Simulation summary

According to r2SCAN meta-GGA, Hf substituting for Si near the interface of orthorhombic-phase Hf0.5Zr0.5O2(100) on amorphous SiO2 (5-coordinated site (all O) in amorphous SiO2, 1.0 Å away from interface 2) (remark: one site in one model; shallow levels aren't counted) has a lowest-formation-energy charge state at the VBM of orthorhombic Hf0.5Zr0.5O2 of 2 e and a q_stable at E_F = E_CBM of orthorhombic Hf0.5Zr0.5O2 of 0.00 e.